Calculated properties

* dissociation of adsorbed MoO$_2$Cl$_2$ into adsorbed MoO$_2$Cl and Cl on Al-precovered Mo(321) (5.4 Al atoms per nm²), in-plane cell area 1.11 nm²: optB88-vdW//rev-vdW-DF2 (remark: the same calculation in rev-vdW-DF2 missed its lab check on clean surfaces' barriers) transition-state energy referenced to the vapour-phase reactant -4.82 eV
* reaction Ru(hfac)2(CO)2* → Ru(hfac)2(CO)* + CO* on Ru(0001) precovered with 5.0 O per nm², 1.59 nm² cell, hfac: hexafluoroacetylacetonate: RPBE//rev-vdW-DF2 (remark: any barrier to entering the layer is left out) transition-state energy referenced to the vapour-phase reactant 1.80 eV
* reaction Rh(C2H4)2(Cp)* → Rh(cyclo[CCHCHCHCH])(C2H4)2* + H* on Rh(211) precovered with 1.7 (Cp) per nm², in-plane cell area 1.78 nm²: r2SCAN+rVV10//rev-vdW-DF2 (remark: the same calculation in rev-vdW-DF2 missed its lab check on clean surfaces' barriers; the layer rearranges into a higher form than its reference, and a lower one may exist; the search may have missed a lower arrangement of the layer; the slab's lower magnetic state isn't used) transition-state energy referenced to the vapour-phase reactant -2.50 eV
* dissociation of adsorbed SiH$_3$Cl into adsorbed SiH$_3$ and Cl on F-covered, Si-terminated tetragonal WSi$_2$(112) (16.9 F nm⁻²), in-plane cell area 1.24 nm²: optB88-vdW//rev-vdW-DF2 (remark: the same calculation in rev-vdW-DF2 missed its lab check on clean surfaces' barriers; the layer has a lower arrangement that the search missed; the surface itself rearranges; the layer rearranges into a higher form than its reference, and a lower one may exist; may include a further rebuilding of the surface) transition-state energy referenced to the vapour-phase reactant 3.68 eV
* the reaction Co(iPr-amd)2* → Co(iPr-amd)* + iPr-amd* on Si-terminated CoSi2(111) precovered with 5.4 Cl per nm², 1.49 nm² cell, iPr-amd: N,N'-diisopropylacetamidinate: rev-vdW-DF2 (remark: this method missed its lab check on clean surfaces' barriers; a lower path may have been missed) transition-state energy referenced to the vapour-phase reactant 0.19 eV
* SiH$_3$Cl(ads) → SiH$_2$Cl(ads) + H(ads) on Si-terminated PtSi(011), axes b < a < c, at an F precoverage of 5.1 nm⁻², in-plane cell area 1.58 nm²: r2SCAN+rVV10//rev-vdW-DF2 (remark: the same calculation in rev-vdW-DF2 missed its lab check on clean surfaces' barriers; any barrier to entering the layer is left out; the top lies below the separated reactants or products) transition-state energy referenced to the vapour-phase reactant 0.03 eV
* the reaction Ir(Me-amd)(CO)2* → Ir(CH3NC(CH3)NCH2)(CO)2* + H* on Ir(111) precovered with 23.0 B per nm², 1.61 nm² cell, Me-amd: N,N'-dimethylacetamidinate: optB88-vdW//rev-vdW-DF2 (remark: the same calculation in rev-vdW-DF2 missed its lab check on clean surfaces' barriers; the surface itself rearranges; the layer rearranges into a lower form than its reference; the search may have missed a lower arrangement of the layer) transition-state energy referenced to the vapour-phase reactant -1.90 eV
* reaction Ru(chd)(CO)3* → Ru(cyclo[CH2CHCHCHCHCH])(CO)3* + H* on Al-terminated RuAl(100) precovered with 1.2 chd per nm², 1.61 nm² cell, chd: 1,3-cyclohexadiene: RPBE//rev-vdW-DF2 (remark: any barrier to entering the layer is left out) transition-state energy referenced to the vapour-phase reactant 1.82 eV
* decomposition of SiH$_3$N(CH$_3$)$_2$* to SiH$_2$N(CH$_3$)$_2$* + H* over silicon-terminated TaSi$_2$(10$\bar{1}$2) with preadsorbed bromine (7.9 atoms/nm²), in-plane cell area 1.53 nm²: r2SCAN+rVV10//rev-vdW-DF2 (remark: the same calculation in rev-vdW-DF2 missed its lab check on clean surfaces' barriers; the layer has a lower arrangement that the search missed; the surface itself rearranges; the layer rearranges into a higher form than its reference, and a lower one may exist; may include a further rebuilding of the surface) transition-state energy referenced to the vapour-phase reactant 0.94 eV
* the reaction NiCp(NO)* → Ni(NO)* + (Cp)* on Ni/Si-terminated NiSi(111) precovered with 4.3 I per nm², 1.16 nm² cell: rev-vdW-DF2 (remark: this method missed its lab check on clean surfaces' barriers; the saddle has no imaginary mode on a rigid slab; the layer rearranges into a higher form than its reference, and a lower one may exist; DFT didn't follow the whole path; the saddle is mainly another motion than the bond's breaking; further bonds break past the saddle) transition-state energy referenced to the vapour-phase reactant -0.45 eV, transition-state destabilization relative to the clean surface, both energies referenced to the gas (positive = less stable) 1.17 eV
* reaction TiCpCl3* → Ti(cyclo[CCHCHCHCH])Cl3* + H* on Si-terminated C54-TiSi2(111) precovered with 17.6 Ti per nm², in-plane cell area 1.36 nm²: rev-vdW-DF2 (remark: this method missed its lab check on clean surfaces' barriers; only an estimate, as no saddle converged; further bonds break past the saddle) transition-state energy referenced to the vapour-phase reactant -4.07 eV
* reaction Cu(P(CH3)3)(Cp)* → Cu(P(CH3)3)* + (Cp)* on Al-terminated θ-CuAl2(001) precovered with 6.0 C2H5 per nm², in-plane cell area 1.83 nm²: rev-vdW-DF2 (remark: this method missed its lab check on clean surfaces' barriers; the saddle has no imaginary mode on a rigid slab; the surface itself rearranges; the layer rearranges into a higher form than its reference, and a lower one may exist; the search may have missed a lower arrangement of the layer; getting through the layer probably has a higher barrier) transition-state energy referenced to the vapour-phase reactant 1.52 eV
* decomposition of NbCl$_5$* to NbCl$_4$* + Cl* over silicon-terminated NbSi$_2$(10$\bar{1}$2) with preadsorbed niobium (16.9 atoms/nm²), in-plane cell area 1.53 nm²: r2SCAN+rVV10//rev-vdW-DF2 (remark: the same calculation in rev-vdW-DF2 missed its lab check on clean surfaces' barriers; the surface itself rearranges; counts from the reactant's rearranged layer; the top may be too high, as its layer is in a higher form than the reactant's; the layer is metastable; only an estimate, as no saddle converged; the top lies below the separated reactants or products) transition-state energy referenced to the vapour-phase reactant -7.32 eV
* reaction Al(CH3CH(CH2)CH3)3* → Al(CH3CH(CH2)CH3)2* + CH3CH(CH2)CH3* on Al/Ni-terminated NiAl(110) precovered with 1.2 iPr-dad per nm², 1.64 nm² cell, iPr-dad: 1,4-diisopropyl-1,4-diazabutadiene: optB88-vdW//rev-vdW-DF2 (remark: the same calculation in rev-vdW-DF2 missed its lab check on clean surfaces' barriers; any barrier to entering the layer is left out) transition-state energy referenced to the vapour-phase reactant -0.90 eV